clean Si(100)-p(2×2) buckled-dimer surface after addition of 3.4 HCl per nm², recoil ejection of SiCl from the surface, outward momentum normal to the surface imparted to the entire SiCl moiety, attached via 3 Si–Si bonds with its Si lying 1.95 Å beneath the topmost atom, 1.18 nm² simulation cell, 0 K
functional: DFT-r2SCAN
mean length of its Si-Si bonds to the surface (before the kick): 2.37 Å
Si-Cl bond length within the group (before the kick): 2.07 Å
net charge of the group from Bader analysis before the impulse: -0.12 e